Crystal & Space group & Functional & Main peak of electron energy loss by TDDFT [eV] \\
\hline
SiTi & No. 225 & time-dependent r2SCAN & 18.4 \\